Computed values

When strontium nitride fluoride (R-3m, no. 166) is calculated with HSE06 hybrid DFT, the computed band gap is 2.59 eV.